Simulation summary

- Pbcn ZrO$_{2}$ (010) slab in vacuum (4 cation layers), indexed on a 5.0 × 5.6 × 5.2 Å cell, bare: one-shot HSE06 on r2SCAN+rVV10 orbitals and geometries (remark: not checked against measurements; the Pbcn crystal isn't quite a minimum; it may have no barrier to the lower form; only metastable) surface energy (mean of both faces) 2.43 J/m2, energy relative to the bulk monoclinic (P21/c) phase 1096.5 meV per cation
- free-standing Hf$_{0.5}$Zr$_{0.5}$O$_{2}$ slab (parent phase: monoclinic P21/c, orientation: (-101), cation layers: 16), Hf and Zr in alternate planes, bare: one-shot HSE06 on r2SCAN+rVV10 orbitals and geometries (remark: not checked against measurements) surface energy (mean of both faces) 1.40 J/m2, energy relative to the bulk monoclinic (P21/c) phase 191.1 meV per cation